DFT results

Ti-alloyed polar Pca2₁ Hf0.5Zr0.5O2 with Ti on 6.25% of cation sites (epitaxial constraint: polar phase (001), biaxial strain -1%, orientation of lowest energy for this phase, 1 SQS, Hf15Zr15Ti2O64) was studied in r2SCAN+rVV10, where its effective coordination number of Ti equals 6.2, its average bond length lav of Ti equals 2.022 angstrom, its effective coordination number of Hf equals 6.8, its average bond length lav of Hf equals 2.123 angstrom, its effective coordination number of Zr equals 6.8 and its average bond length lav of Zr equals 2.135 angstrom.